hydroxylated monoclinic HfO₂(1̄11) surface (2.3 terminal OH/nm², 2.3 bridging OH/nm²), Br atom (in Br2HHfO; bonded to Hf, and to Hf of the surface) of the adsorbed product of the step O-HfBr3* + H2O → O-HfBr2(OH)* + HBr (earlier: HfBr4 binds at O-H and loses Br as HBr), adsorbed at a surface density of 0.76 × 10¹⁴ per cm² | PBEsol ΔSCF on r²SCAN+rVV10 geometries (remark: its lab check passed, but had no case like this; the product may have lower forms) | Br 3d5/2 core-level binding energy (CLBE, from the surface's pre-adsorption vacuum level, aligned to one measured peak): 73.93 eV